At the DFT-HSE06 level, Ar at an interstitial site (Ar_i) in diamond (carbon) (uncharged) (remark: from a small supercell, whose images affect the defect strongly) shows a minimum argon–carbon separation r_min of 1.45 Å, a radial force constant of the shortest Ar–C pair of 53.3 eV/Å², a distance from Ar to each of its 2nd to 3rd closest C neighbors of 1.66 Å and a k_stretch(Ar–C) for the 2nd–3rd closest C atoms to Ar of 18.4 eV/Å².